crystal, symmetry, theory, calculated energy gap [eV]
RbCrSn2Cl8, P-1, hybrid DFT (HSE06), 2.90
PoS2, C2/m, hybrid DFT (HSE06), 1.59
SrSc2O4, Cmcm, hybrid DFT (HSE06), 4.47
Pb4SnTeS4, R3m, hybrid DFT (HSE06), 0.63
NaInWF6, P-31c, hybrid DFT (HSE06), 1.86
C2S2Cl4, P2_1/c, hybrid DFT (HSE06), 4.25
Ba2B2O5, Immm, hybrid DFT (HSE06), 4.55
ScHfNiCu, F-43m, DFT (r2SCAN), 0.00
BaPtGaSn2, I4mm, DFT (r2SCAN), 0.00
FeRuP, P4/nmm, DFT (r2SCAN), 0.00
VO3H, P2_1/m, hybrid DFT (HSE06), 3.45
FeSb3(PO4)6, R3, hybrid DFT (HSE06), 4.60
Sr4Pd2Ag3, C2/m, DFT (r2SCAN), 0.00
Sc3TiSn2N2, P3m1, DFT (r2SCAN), 0.00
Na2GeOsO6, P1, hybrid DFT (HSE06), 1.78
BaCuAs, P6_3/mmc, hybrid DFT (HSE06), 0.16